When InAlW2O8 (#164) is calculated with HSE06 hybrid DFT, the theoretical band-gap energy is 4.9 eV. When SrGd2B2N4 (Immm) is calculated with r2SCAN meta-GGA, the bulk modulus B0 is 139 GPa. When Ba2LuSbO6 (Fm-3m) is calculated with HSE06 hybrid DFT, the mean atomic volume is 15 Å3/atom. We ran r²SCAN+rVV10 on LaZnSn (P63/mmc) and found that its maximum plasma frequency over all directions is 1.76 eV and its plasma frequency spread Δωp (max − min) is 0.38 eV. When PbHfBr6 (#148) is calculated with r²SCAN+rVV10, the net magnetization is 0.0 Bohr magnetons per atom. When CsZn(CO3)F (#143) is calculated with r2SCAN meta-GGA, the theoretical direct gap Eg^dir is 5.71 eV. We ran the Bethe-Salpeter equation (on r²SCAN's bands) on Sr(HF2)2 (#123) (gap: G0W0) and found that its BSE binding energy of the lowest singlet exciton is 1.994 eV, its energy separation from S1 to the first bright excitonic state is 492 meV, its energy of the first non-dark singlet exciton relative to the lowest singlet is 492 meV, its first bright exciton's total oscillator strength is 3.67 per nm³, its polarization-maximized oscillator strength of the lowest bright excitonic transition is 11.0 per nm³ and its exciton singlet–triplet splitting is 238.3 meV. We ran r2SCAN meta-GGA on Zr6IrPb2 (P-62m) and found that its theoretical density is 9.43 g/cm3, its ΔE vs. competing phases is -5 meV/atom, its crystal binding energy relative to isolated atoms is 5.69 eV atom⁻¹ and its electronic density of states at the Fermi level N(EF) is 0.92 per eV per atom.